Simulation summary

formula	symmetry	method	remark	bulk modulus [GPa]
chalcopyrite CdSiSb$_2$	-	PBEsol	-	51
Cu$_2$RaCl$_6$	Immm, No. 71	r2SCAN	doubtful: it relaxed to a cell whose proportions differ from the given one's by over 8%	34
WTaSe$_2$Te$_2$	P$\bar{6}$m2, No. 187	optB88-vdW	-	40
ScCsO$_2$	P6$_3$/mmc, No. 194	r2SCAN	-	102
IrCdRbI$_4$Cl$_2$	C2, No. 5	PET-MAD-S 1.6 (machine-learned potential)	-	15
Au8MnCu3	C2/m	PBEsol	-	165
Zr3TiPb2O4	Amm2	PBEsol	doubtful	107
Au$_2$SbTe	P$\bar{6}$m2, No. 187	PBEsol	-	97
In$_2$BNP$_2$	Cm, No. 8	MACE-MPA-0 (machine-learned potential)	-	70
BeMg$_2$Te$_3$	Cc, No. 9	PBEsol	-	43
InGa$_3$Ba	I4mm, No. 107	PET-OMAD-S (machine-learned potential)	-	46
half-Heusler PtScSb	F$\bar{4}$3m, No. 216	PBEsol	-	126
Sc$_3$Al$_2$N$_5$	C2/m, No. 12	PBEsol	-	221
Hg$_3$CdMgTe$_5$	R3m, No. 160	PBEsol	-	40
ScAsO$_3$	R3m, No. 160	PBEsol	-	90
Sb2CrO2Se3	I4/mmm	PBEsol	-	87